CdCr2GeO6 (R3) by r2SCAN meta-GGA => wavenumber of the lowest-lying optical phonon at the Brillouin zone centre (negative if imaginary) 116.1 cm⁻¹
LiPO2 (P2_1/m) by rev-vdW-DF2 => calculated bandgap energy 3.5 eV